Within DFT-HSE06, rhombohedral intermetallic MgSc2Au4In(11-20) surface (space group R-3m, #166) (4.7 Å slab) (remark: doubtful: it includes the strain energy of another functional's geometry) is found to have a surface formation energy of 1.0 J/m^2.
The (100) surface of Co3Pt4Ni (space group I4/mmm) (3.8 Å film) was studied in HISS, where its computed band gap E_g equals 0.0 eV.
The (10-10) surface of Y4Zn3Sn (space group R-3m) (4.4 Å film) was studied in PET-OMAD-S (machine-learned potential), where its surface formation energy equals 1.1 J/m^2.
A (100) slab of tetragonal CaZrP (calcium zirconium phosphide) (space group P4/nmm, #129) (6.2 Å slab) was studied in MGGAC, where its mean density of states in a window of roughly ±0.2 eV centred on E_F equals 0.790 states/eV per atom.
Within r2SCAN+SOC, trigonal Hf4CN3 (space group P-3m1, #164) is found to have a mean density of states in a window of roughly ±0.2 eV centred on E_F of 0.229 states/eV per atom.
Within DFT-r2SCAN, a neutral Ru_{Hf} center (site 2 of 3) in orthorhombic intermetallic Hf5ZrRu6 (space group Cmmm, #65) (36 atoms per supercell) is found to have an average outward relaxation of the first-neighbor shell around the defect of 0.033 Å and a max. displacement of host atoms of 0.141 Å.
trigonal intermetallic BaLa2Co(10-10) surface (space group P-3m1, #164) (10.5 Å slab) was studied in DFT-HSE06 (remark: doubtful: it includes the strain energy of another functional's geometry), where its surface formation energy equals 0.5 J/m^2.
Within LAK, rhombohedral ordered Sc0.5Ga0.5N(10-10) surface (space group R-3m, #166) (5.4 Å slab) is found to have an E_vac − E_VBM of 3.7 eV.
Within r2SCAN+rVV10, MgAg2SnTe4 (space group I-42m) is found to have a computed widest band gap in the vicinity of the Fermi level of 0.400 eV and a computed electronic gap between occupied and empty levels of 0.400 eV.
rhombohedral CdAlSbSe(11-20) surface (space group R3m, #160) (19.5 Å slab) was studied in DFT-HSE06, where its computed band gap E_g equals 1.6 eV.
Within DFT-r2SCAN, a Ta_{Nb} center (15-fold site) in orthorhombic intermetallic Nb4Cu3 (space group Cmmm, #65) (1 of 16 replaced) is found to have a cell length a of 4.946 Å, a b lattice parameter of 8.563 Å, a lattice constant c of 5.021 Å, a ⟨d_NN⟩ (dopant site, 15-fold coordination) of 2.961 Å and a ΔV/V (per-atom volumes) of -0.042 %.
Within DFT-r2SCAN, an Al_{Si} center in β-trisilicon tetranitride (space group P63/m, #176) (1 of 12 replaced) is found to have a cell length a of 7.650 Å, a lattice constant c of 2.917 Å, a ⟨d_NN⟩ (dopant site, 4-fold coordination) of 1.828 Å and a ΔV/V (per-atom volumes) of 1.626 %.
Within DFT-PBEsol, orthorhombic InAlPAs(100) surface (space group Pmn21, #31) (8.2 Å slab) is found to have a surface formation energy of 0.7 J/m^2.
Within optPBE-vdW, cubic intermetallic Ti6Pt7Al16 (space group Fm-3m, #225) is found to have a mean density of states in a window of roughly ±0.4 eV centred on E_F of 0.354 states/eV per atom.
Within DFT-r2SCAN, a Sn_{Ga} center in tetragonal intermetallic Mg8Ga (space group I4/mmm, #139) (1 of 8 replaced) is found to have a mean density of states in a window of roughly ±0.4 eV centred on E_F of 0.358 states/eV per atom.
Within DFT (LDA), a neutral V_{Ni} center (next to 2 Co, 4 Fe and 6 Ni) in monoclinic intermetallic Fe3Co2Pt3Ni4 (space group Pm, #6) (24-atom supercell, referenced to the pure elements) (remark: doubtful: it includes the strain energy of another functional's geometry) is found to have a defect formation energy of 2.5 eV.
monoclinic Mg3Cd3SSe5 (space group Cm, #8) was studied in M08-HX, where its computed band gap E_g equals 4.9 eV.
Within vdW-DF2, Au substituting for Ag (site 3 of 4) in Ag4Cu5 (space group P3m1) (25% Au) is found to have a mean density of states in a window of roughly ±0.4 eV centred on E_F of 0.305 states/eV per atom.
A neutral V_{Cd} center (site 2 of 5) in monoclinic Cd5ZnS5Se (space group Cm, #8) (36-atom supercell, referenced to the pure elements) was studied in MACE-MPA-0 (machine-learned potential), where its defect formation energy equals 2.5 eV.
Within DFT-r2SCAN, a Pd_{Ru} center (next to 8 Al, 2 Co, 1 Ni and 3 Ru) in orthorhombic intermetallic Ru3CoNi2Al6 (space group Amm2, #38) (1 of 6 replaced) is found to have a substitution energy E_sub of -0.3 eV.
A Si_{Ge} center (next to 4 Ni, 1 Pd and 4 Pt) in tetragonal PdPtNi2Ge2 (palladium platinum nickel germanide) (space group P4mm, #99) (1 of 8 replaced) was studied in SevenNet-l3i5 (machine-learned potential), where its substitution energy E_sub equals -0.8 eV.
rhombohedral intermetallic Ta2NiAl3 (space group R-3m, #166) was studied in r2SCAN+SOC, where its mean density of states in a window of roughly ±0.4 eV centred on E_F equals 0.524 states/eV per atom.
Within PET-OMAD-S (machine-learned potential), hexagonal Mo4GaGeC2 (space group P-6m2, #187) is found to have an elastic stiffness constant C44 of 124.2 GPa, a Voigt-Reuss-Hill Poisson ratio ν_VRH of 0.315, a longitudinal acoustic velocity (polycrystalline average) of 5.866 km s⁻¹, a transverse sound velocity v_t of the polycrystalline aggregate of 3.046 km s⁻¹ and an elastic-constant Debye temperature T_D of 431.3 K.
monoclinic In3Al2NP4 (space group Cm, #8) was studied in SG4, where its computed electronic gap between occupied and empty levels equals 0.101 eV.